Simulation summary

Calculations on boron diffusing along a symmetric Σ3 (111)[1-10] tilt grain boundary in BCC tungsten with DFT (PBEsol) (remark: the same calculation in r2SCAN missed its lab check) yield an E_seg relative to the most stable bulk W site (negative = bound) of -3.51 eV.